First-principles data

r²SCAN+rVV10 predicts that KTlHg$_{2}$Te$_{4}$ in I$\bar{4}$2m has a crystallographic density D$_{x}$ of 6.78 g cm⁻³, an energy relative to the most stable decomposition products of 137 meV per atom, a cohesive energy (E$_{coh}$) of 2.13 eV/atom and a D(E$_{F}$) of 0.08 per eV per atom. r²SCAN+U+rVV10 predicts that VSiF7 in P-1 has a crystallographic density D$_{x}$ of 2.87 g cm⁻³ and an energy relative to the most stable decomposition products of 36 meV per atom. DFT-r2SCAN gives NiCuP in P-62m a crystallographic density D$_{x}$ of 7.20 g cm⁻³, an energy relative to the most stable decomposition products of 87 meV per atom, a cohesive energy (E$_{coh}$) of 4.22 eV/atom and a D(E$_{F}$) of 0.51 per eV per atom. DFT-r2SCAN gives Sr$_{3}$ZrO$_{5}$ in P$\bar{4}$n2 a crystallographic density D$_{x}$ of 4.98 g cm⁻³, an energy relative to the most stable decomposition products of 53 meV per atom and a cohesive energy (E$_{coh}$) of 6.07 eV/atom. r²SCAN+rVV10 gives AuNbSbTe4 in Pnma a crystallographic density D$_{x}$ of 7.64 g cm⁻³, an energy relative to the most stable decomposition products of 40 meV per atom, a cohesive energy (E$_{coh}$) of 3.61 eV/atom and a D(E$_{F}$) of 0.23 per eV per atom. r²SCAN+rVV10 predicts that La$_{2}$TiWS$_{6}$ in P$\bar{1}$ (without spin polarization) has a crystallographic density D$_{x}$ of 5.93 g cm⁻³, a cohesive energy (E$_{coh}$) of 5.82 eV/atom and a D(E$_{F}$) of 0.529 per eV per atom. DFT-r2SCAN predicts that Li$_{2}$SrCr$_{2}$Se$_{5}$ in P1 has a crystallographic density D$_{x}$ of 4.59 g cm⁻³, an energy relative to the most stable decomposition products of 38 meV per atom and a cohesive energy (E$_{coh}$) of 3.79 eV/atom. r²SCAN+rVV10 predicts that AlSbSiO$_{6}$ in P4$_{2}$nm has a crystallographic density D$_{x}$ of 5.43 g cm⁻³, an energy relative to the most stable decomposition products of 47 meV per atom and a cohesive energy (E$_{coh}$) of 5.72 eV/atom.